* K$_4$Na$_2$SbAs (P-6m2, #187), for T = 300 K: r2SCAN+rVV10 phonon frequency below which 50% of the heat is carried for a grain size of 100 nm 43 1/cm, phonon frequency below which 90% of the heat is carried for a grain size of 100 nm 99 1/cm
* TbMoB$_4$ (Pbam, #55), for T = 300 K: r2SCAN phonon frequency below which 50% of the heat is carried for a grain size of 100 nm 112 1/cm, phonon frequency below which 90% of the heat is carried for a grain size of 100 nm 381 1/cm
* M-yttrium orthotantalate, for T = 300 K: r2SCAN phonon frequency below which 50% of the heat is carried for a grain size of 100 nm 91 1/cm, phonon frequency below which 90% of the heat is carried for a grain size of 100 nm 371 1/cm
* K$_2$CoO$_2$ (P2$_1$/c, #14), for T = 300 K: r2SCAN+U phonon frequency below which 50% of the heat is carried for a grain size of 100 nm 54 1/cm, phonon frequency below which 90% of the heat is carried for a grain size of 100 nm 140 1/cm
* Sr$_4$Fe$_4$O$_{11}$ (Cmmm, #65), for T = 600 K: r2SCAN+U phonon frequency below which 50% of the heat is carried for a grain size of 100 nm 93 1/cm, phonon frequency below which 90% of the heat is carried for a grain size of 100 nm 424 1/cm
* La$_5$O$_2$NS$_4$ (C2/m, #12), for T = 300 K: r2SCAN phonon frequency below which 50% of the heat is carried for a grain size of 100 nm 55 1/cm, phonon frequency below which 90% of the heat is carried for a grain size of 100 nm 129 1/cm
* K$_4$CdAs$_2$ (R-3m, #166), for T = 300 K: r2SCAN+rVV10 phonon frequency below which 50% of the heat is carried for a grain size of 100 nm 35 1/cm, phonon frequency below which 90% of the heat is carried for a grain size of 100 nm 88 1/cm
* InHf3F15 (R-3c), at 600 K: r2SCAN phonon frequency below which 50% of the heat is carried for a grain size of 100 nm 73 1/cm, phonon frequency below which 90% of the heat is carried for a grain size of 100 nm 196 1/cm